{"formula": "PdZn5", "sg": "Amm2, #38", "xc": "DFT (PBEsol)", "electronic DOS in a window of about ±0.4 eV centered on the Fermi energy [states/eV per atom]": 0.255}